Computed values

Li3GdSb2 (space group P-3m1)
functional: r2SCAN
sizes of spin moments (with spin-orbit coupling, Gd): 7.04 μB

monoclinic FeBeGe₂O₆ (space group C2/c)
functional: r2SCAN+U
electrons per atom (filled shells, Fe 3d): 6.2
band centre from the valence band top (filled shells, Fe 3d): -3.26 eV
electrons per atom (filled shells, Ge 4s): 0.5
band centre from the valence band top (filled shells, Ge 4s): -9.18 eV
electrons per atom (filled shells, Ge 4p): 1.0
band centre from the valence band top (filled shells, Ge 4p): -5.96 eV

monoclinic Mo₂Ta₂C₃ (space group C2/m)
functional: r2SCAN
quadrupole coupling size (Mo): 1.72 MHz
highest NQR line (Mo): 0.497 MHz

tetragonal Ta₄SiP (space group P4/mcc)
functional: r2SCAN
plasma frequency: 3.82 eV
rms Fermi velocity: 3.77 ×10⁵ m/s
resistivity times mean free path: 15.3 ×10⁻¹⁶ Ω m²
lowest plasma frequency: 3.73 eV
highest plasma frequency: 3.99 eV
resistivity times mean free path along best axis: 14.5 ×10⁻¹⁶ Ω m²

tetragonal MnCs₄SbCl₁₂ (space group P4/mmm)
functional: r2SCAN+U+rVV10 shifted to the HSE06 gap
refractive index at long wavelengths: 1.91
electronic permittivity: 3.65
refractive index at 589 nm: 1.96
birefringence at long wavelengths: 0.095
birefringence at 589 nm: 0.126
onset of direct absorption at 1 per μm: 1.03 eV

hexagonal Sn₃AlZr₅ (space group P6₃/mcm)
functional: r2SCAN
formation energy: -0.66 eV/atom

orthorhombic Au₆HfMg₅ (space group Immm)
functional: r2SCAN
width of hyperbolic range: 0.00 eV
mean interband ε2 from 800 to 2500 nm: 61

hexagonal AgSrSb (space group P6₃/mmc)
functional: r2SCAN+rVV10
shear modulus: 32.2 GPa
Young's modulus: 79.5 GPa
Poisson ratio: 0.23
density: 6.27 g/cm³
hydrostatic bulk modulus: 45.4 GPa
universal anisotropy index: 0.50

inverse spinel MgGa2O4 (space group Imma)
functional: r2SCAN shifted to the HSE06 gap
refractive index at long wavelengths: 1.82
electronic permittivity: 3.32
refractive index at 589 nm: 1.85
birefringence at long wavelengths: 0.007
birefringence at 589 nm: 0.007
Abbe number: 46
measured: MgGa2O4 (spinel, Fd-3m): refractive index 1.88 (single crystal, at 600 nm, ellipsometry)

V2O4(OH) (space group C2/m)
functional: HSE06
calculated least direct gap: 1.73 eV

monoclinic Pb₃Cr₂P₄O₁₆ (space group P2₁/c)
functional: r2SCAN+U
Curie Weiss temperature: -11 K

Sc3SnN (space group Pm-3m)
functional: r2SCAN
states at the Fermi level: 0.57 per eV per atom

triclinic PuNiBaS₄ (space group P-1)
functional: HSE06
calculated least direct gap: 0.76 eV

monoclinic Sb₂Se (space group P2/m)
functional: r2SCAN+rVV10
field gradient Vzz (Se): -9.24 ×10²¹ V/m²
field gradient's asymmetry (Se): 0.46

tetragonal Pt₅NiAs (space group P4/mmm)
functional: r2SCAN
states at Fermi level with spin-orbit coupling: 0.67 per eV per atom

K3TeS2 (space group P-62m)
functional: HSE06
calculated least direct gap: 1.84 eV
calculated band gap with spin-orbit coupling: 0.88 eV
calculated least direct gap with spin-orbit coupling: 1.84 eV

BaAg2SiO4 (space group I-42m)
functional: r2SCAN
formation energy: -2.02 eV/atom

Sc2Ti2Ge2N (space group I4/mmm)
functional: r2SCAN
log moment slope with log volume: 4.49
hydrostatic bulk modulus: 124 GPa

cubic Nb₃PaK₄O₁₂ (space group Im-3m)
functional: r2SCAN
mean Bader basin volume (K): 16.4 Å³
mean Bader basin volume (Pa): 14.9 Å³
mean Bader basin volume (Nb): 9.1 Å³
mean Bader basin volume (O): 13.8 Å³

tetragonal PtRhBaGe₂ (space group I-4m2)
functional: r2SCAN
states at the Fermi level: 0.43 per eV per atom

trigonal Mn₂SrO₆ (space group P-31m)
functional: r2SCAN+U
mean Bader basin volume (Sr): 17.4 Å³
mean Bader basin volume (Mn): 6.3 Å³
mean Bader basin volume (O): 13.8 Å³

trigonal V₂AlBaO₈ (space group P-3m1)
functional: HSE06
calculated gap of one spin: 5.41 eV

triclinic Ga₂RaSiS₆ (space group P1)
functional: HSE06
calculated least direct gap: 4.12 eV
calculated band gap with spin-orbit coupling: 3.99 eV
calculated least direct gap with spin-orbit coupling: 4.12 eV

rhombohedral Al₃Te₄ (space group R-3m)
functional: r2SCAN+rVV10
resistivity times mean free path along worst axis: 185 ×10⁻¹⁶ Ω m²